Calculated properties

* Mo2NbVSe8 (Pmm2): rev-vdW-DF2 (remark: doubtful: it includes the strain energy of another functional's geometry) energy of mixing ΔE<sub>mix</sub> (reference states: MoVSe<sub>4</sub> and MoNbSe<sub>4</sub>, both in space group Pmma) 2.310 meV/atom